* 3C-SiC (F-43m), interstitial As, charge +1, 2 unpaired electrons, no free-carrier scattering, 1e20 defects/cm³, 300 K, relaxation-time approximation: HSE06 (partly with r²SCAN force constants) + T-matrix and Boltzmann transport (remark: the same calculation in r2SCAN missed its lab check on dopants that give free carriers; the defect's scattering is probably a little low; leaves out scattering by the defect's spin or reorientation; may not be converged in the phonon mesh; rough, as a distortion around the defect is nearly unstable) cut-off frequency below which phonon modes account for 50% of the lattice heat conduction 1.9 THz, MFP below which phonons contribute 50% of the lattice thermal conductivity 2300 nm
* aqueous process that converts HCl + Zn(OH)(OGa(OH)2(H2O))(H2O)2 to GaCl(OH)2(H2O) + Zn(OH)2(H2O)2, undissociated molecules at 1 mol/L in pure water, no explicit solvent: LC-ωPBE-D3(BJ)/SMD//B3LYP-D4 (remark: checked against only a few measurements) reaction free energy at 25 °C 3.9 kJ mol⁻¹
* adsorbed SiI2N(CH3)2 on the silicon-terminated (210) surface of TiSi (indexed with b < c < a): rev-vdW-DF2 (remark: some starts fell apart, so it may be short-lived) Bader charge on the adsorbate (net) -0.65 e, Δφ on adsorption at 0.97 nm² per adsorbate -0.31 eV, ω_max of the adsorbate (harmonic) 3033 cm^-1
* 4-layer stack of InSe in AbbA BccB CaaC AccA stacking, sites lettered from the bottom, anions in capitals: DFT (LDA) (remark: not checked against measurements) atom-averaged electrostatic potential of layer 2 minus that of layer 1 (counting from the bottom) 5.8 mV, atom-averaged electrostatic potential of layer 3 minus that of layer 2 (counting from the bottom) -15.2 mV, atom-averaged electrostatic potential of layer 4 minus that of layer 3 (counting from the bottom) -17.8 mV
* hexagonal 2H-MoSe2 (P63/mmc) with Se sites 1% occupied by As (3.2×10²⁰ dopants/cm³), bulk layered crystal, periodic array of neutral dopants, at the undoped r2SCAN+rVV10 lattice, no spin-orbit coupling: LAK on r²SCAN+rVV10 geometries (remark: not checked against measurements) carrier group velocity at the Fermi surface divided by that of the pristine host band, corrected for the array's zone folding 0.95, band-unfolding weight on the Fermi surface 81 %, As-derived fraction of the band at the Fermi level E_F 3.4 %, percentage contribution of the replaced atom to the undoped band at the Fermi level 0.3 %
* an O vacancy in amorphous InGaZnO4 of low density (5.53 g/cm³), 168-atom sample no. 5: DD-PBE0 (remark: a learned potential made the glass; not checked against measurements; corrected for the glass's own relaxation) long-range diffusion barrier relative to the most stable site, q = +2 1.60 eV
* a shorted capacitor of tetragonal (P4mm) BaTiO3 (001) between Pd(001) electrodes, 17 cation planes thick, ending in BaO, fcc Pd strained to fit the film, abrupt single-domain model: PBEsol with a finer k-mesh on r²SCAN+rVV10 geometries (remark: the same calculation in HSE06 missed its lab check) Φ_n (P pointing away from the interface) 1.03 eV, electron barrier Φ_e at the interface with positive bound polarization charge 0.77 eV, φ_Bp at the interface where P points from the electrode into the film 0.79 eV, hole Schottky barrier height with polarization pointing toward the interface 1.05 eV
* amorphous indium-gallium oxide (1:1 In:Ga), O atom (neighbours In at 2.08 Å (which has 5 O), In at 2.14 Å (6 O), In at 2.18 Å (6 O)), defect-free, quenched sample 1: DFT-r2SCAN (remark: not checked against measurements; a learned potential made the glass) initial-state oxygen 1s core-electron binding energy minus its mean value in the film without defects -0.68 eV